First-principles data

[r2SCAN] interstitial H near the interface of GeO2 on Ge(001), 5.0 Å into the amorphous GeO2 from interface 1, bonded to 1 O at charge +1, bonded to 1 O at charge -1 (remark: one site in one model; includes a wider rearrangement of the stack; the H stays a proton, with its electrons on the stack's own atoms; not converged with the cell's size; its depth differs with its charge; the same calculation in HSE06 missed its lab check): energy of the +1/-1 charge transition level above the valence-band maximum of germanium = 0.18 eV